## Fe6GeSi (P-6m2, No. 187), H(i) center
r2SCAN results
total magnetic moment of the cell with one extra H atom relative to the pristine cell: -0.15 Bohr magnetons
decrease in total magnetic moment on adding one H atom: 0.15 Bohr magnetons

## cubic NiP2 (Pa-3), interstitial H
r2SCAN results
total magnetic moment of the cell with one extra H atom relative to the pristine cell: 0.00 Bohr magnetons

## Nb4Co3NiSn4 (P-43m, No. 215), H(i) center
r2SCAN results
total magnetic moment of the cell with one extra H atom relative to the pristine cell: 0.00 Bohr magnetons

## Ni4GeAs3 (P63/mmc), interstitial H
r2SCAN results
total magnetic moment of the cell with one extra H atom relative to the pristine cell: 0.00 Bohr magnetons

## In4Sb3P (Pmm2, No. 25), H(i) center
r²SCAN+rVV10 results
total magnetic moment of the cell with one extra H atom relative to the pristine cell: 0.00 Bohr magnetons

## TaMo7N12 (Cm, No. 8), H(i) center
r2SCAN results
total magnetic moment of the cell with one extra H atom relative to the pristine cell: 0.00 Bohr magnetons

## VCrB8 (Pmmm), interstitial H
r2SCAN results
total magnetic moment of the cell with one extra H atom relative to the pristine cell: 0.00 Bohr magnetons